Ba5CdPbPd [Fmmm] by r²SCAN => calculated density 5.61 g/cm^3, cohesion energy 2.76 eV per atom
GdIrOs [Imma] by r²SCAN => calculated density 16.49 g/cm^3, E_compound − E_competing phases 7 meV per atom, cohesion energy 6.95 eV per atom, DOS(EF) 0.72 per eV per atom
Co10Ge5Mn4Ti [I4/m] by r²SCAN => calculated density 8.70 g/cm^3, E_compound − E_competing phases -3 meV per atom, cohesion energy 4.53 eV per atom, DOS(EF) 0.26 per eV per atom
Cl6ScTi2 [C2] by r2SCAN+U+rVV10 => calculated density 2.90 g/cm^3
Bi2Fe2Al2O9 [Pbam] by r²SCAN => calculated density 6.22 g/cm^3, E_compound − E_competing phases 32 meV per atom, cohesion energy 5.19 eV per atom
OsTa [Cmcm] by PBE => calculated density 18.45 g/cm^3, cohesion energy 8.43 eV per atom, DOS(EF) 0.63 per eV per atom
TmAg3Zn2 [C2221] by r²SCAN => calculated density 9.87 g/cm^3, DOS(EF) 0.08 per eV per atom
B4F13Li [P1] by r²SCAN => calculated density 1.94 g/cm^3, E_compound − E_competing phases 12 meV per atom, cohesion energy 5.14 eV per atom
Co3La2 [Cmce] by PBE => calculated density 7.83 g/cm^3, E_compound − E_competing phases 5 meV per atom, cohesion energy 4.79 eV per atom, DOS(EF) 0.79 per eV per atom
BiRh2Sb [P2_1/m], nonmagnetic calculation by r²SCAN => calculated density 11.10 g/cm^3, cohesion energy 4.29 eV per atom, DOS(EF) 0.43 per eV per atom
Yb2Ga [Pnma] by r²SCAN => calculated density 8.88 g/cm^3, E_compound − E_competing phases -22 meV per atom, cohesion energy 2.78 eV per atom, DOS(EF) 1.62 per eV per atom
BO3V [C2/c] by PBE => calculated density 4.07 g/cm^3, E_compound − E_competing phases 90 meV per atom, cohesion energy 6.44 eV per atom
MnP-type NiSi [Pnma] by r²SCAN => calculated density 6.06 g/cm^3, E_compound − E_competing phases -28 meV per atom, cohesion energy 5.14 eV per atom, DOS(EF) 0.25 per eV per atom; vs observed: density 5.97 g/cm³ (orthorhombic, calculated from X-ray lattice constants)
Ag2F6Mn [P-31m] by r2SCAN+U => calculated density 5.19 g/cm^3, E_compound − E_competing phases -16 meV per atom
TiVBr6 [P42/m] by r2SCAN+U+rVV10 => calculated density 4.11 g/cm^3, E_compound − E_competing phases 33 meV per atom
F4PbSr [P4/mmm] by r2SCAN+rVV10 => calculated density 6.22 g/cm^3, E_compound − E_competing phases 5 meV per atom, cohesion energy 4.86 eV per atom